DFT results

| compound | system | functional | remark | Ga 2p3/2 XPS binding energy referred to the vacuum level of the surface before adsorption and calibrated to a single measured peak [eV] |
|---|---|---|---|---|
| InGaZnO4 (amorphous, bare surface) | surface Ga atom (bonded to 4 O, and to Cl of the adsorbate; 1.9 Å below the adsorbate-free surface's top heavy atom) beside intact adsorbed BCl3, coverage 0.86 per nm² | r2SCAN ΔSCF on r2SCAN+rVV10 geometries | its lab check passed, but had no case like this; one small patch, and a learned potential made the glass; partly dissociated, with a bond stretched by over 18%; its calibration, in a metal, may not carry over; at best metastable, as a reacted form is lower | 1123.63 |